DFT results

r2SCAN on r2SCAN+rVV10 geometries run on clean (110) surface of molybdenum, surface Mo atom (bonded to H and 10 Mo, and to Hf of the adsorbate; 0.1 Å above the adsorbate-free surface's top heavy atom) beside reacted HfCp2Me2 (split into C11H13Hf (on Mo) and CH3 (on Mo)), at a coverage of 0.89/nm² (remark: other products may be lower) finished: ground-state Bader charge of Mo = 0.10 e, Bader charge of Mo with the core hole (hole charge included) = -0.34 e